{"compound": "CoH(PF₃)₄(ads) on (Co,Si)-terminated CoSi(100) with H preadsorbed at 10.2 nm⁻²", "system": "periodic surface cell of 1.56 square nanometres", "method": "rev-vdW-DF2", "longest Co–P bond in the adsorbed species [Å]": 2.08, "longest F–P bond in the adsorbed species [Å]": 1.58, "cobalt–hydrogen bond length in the adsorbate [Å]": 1.50}